{"formula": "CH3C(CH2)OH adsorbed on W(110)", "xc": "detailed balance with unit sticking on rev-vdW-DF2", "remark": "this method missed its lab check on binding energies", "log10 k_des (s⁻¹) at 200 °C": -3.5, "log10 k_des (s⁻¹) at 300 °C": 0.3, "log10 k_des (s⁻¹) at 400 °C": 2.9}
{"formula": "alpha-GeSe", "case": "chromium at an interstitial site (Crᵢ)", "xc": "r²SCAN+rVV10 with HSE06 band edges", "remark": "a lower state may be missing; a charge may not be stable; a further charge may be stable", "maximum stable charge state [e]": 3}
{"formula": "wurtzite AlN", "case": "calcium–scandium defect pair (CaAl–ScAl), charge +1, spin 1, about Cs symmetry, nucleus: Ca with 5 N at 2.18 to 2.75 Å, part of the defect, 2.22 Å from the atom with the most spin", "xc": "PBEsol on HSE06 geometries", "remark": "the isotropic part lacks core polarization", "⁴³Ca Fermi-contact hyperfine constant [MHz]": 1.60, "anisotropic ⁴³Ca hyperfine constant b (A∥ = a + 2b) [MHz]": -3.07}
{"formula": "hexagonal La2O3", "sg": "P-3m1", "case": "Cu on La's site", "xc": "G0W0@r²SCAN + r²SCAN relaxation energies", "remark": "less sure for a partly filled d or f shell; r2SCAN misplaces the host's 4f levels; the host's gap may be too narrow; not converged with the cell's size; not checked against measurements", "(+3/+2) charge transition level above the VBM [eV]": 0.43, "(0/-1) charge transition level above the VBM [eV]": 1.81, "(-1/-2) charge transition level above the VBM [eV]": 2.53}
{"formula": "zinc-blende GaAs", "case": "boron–vacancy defect pair (BGa–VAs), charge 0, spin 1/2, about Cs symmetry, nucleus: As with 4 Ga at 2.44 to 2.50 Å, 6.59 Å from the atom with the most spin, mean of 2 alike", "xc": "DD-PBE0 on HSE06 geometries", "remark": "this charge is never the stable one", "⁷⁵As nuclear quadrupole coupling constant [MHz]": -23.1, "spin density integrated over the atom's Voronoi cell [electrons]": 0.006}
{"formula": "first intermediate in the aqueous cleavage of the Si-Sb bond of SiF3-SbH2 (a cluster model of antimony-doped silicon) by OH⁻", "case": "3 further explicit waters, etchant at 1 mol/L, associative path; at this point: adduct", "xc": "B3LYP-D4/C-PCM", "Si–Sb(leaving group) distance [Å]": 2.611, "length of the new Si-O bond [Å]": 1.674, "∠(new bond, bond to LG) [°]": 126}
{"formula": "MoC", "sg": "P-6m2", "case": "Hf on Mo's site, rich limits set by the pure elements or spontaneous vacancies, ignoring other compounds", "xc": "RPBE on r²SCAN geometries", "remark": "not checked against measurements", "dissolution energy of Hf from bulk Hf (Mo-rich) [eV]": 0.61, "dissolution energy of Hf from bulk Hf (C-rich) [eV]": 0.24}
{"formula": "a shorted capacitor of wurtzite Zn0.67Mg0.33O (0001) between Zr-ended ZrN(111) electrodes", "case": "8 cation planes thick, ordered alloy with zigzag chains of the rarer cation, rock-salt ZrN strained to fit the film, single domain, planes counted from the interface that the polarization points away from", "xc": "r²SCAN+rVV10", "remark": "not checked against measurements; an interface reacted", "cation ⟨q_Bader⟩ in cation layer 1 [e]": 0.59, "cation ⟨q_Bader⟩ in cation layer 2 [e]": 1.39, "cation ⟨q_Bader⟩ in cation layer 3 [e]": 1.41, "cation ⟨q_Bader⟩ in cation layer 4 [e]": 1.41, "cation ⟨q_Bader⟩ in cation layer 5 [e]": 1.40, "cation ⟨q_Bader⟩ in cation layer 6 [e]": 1.40}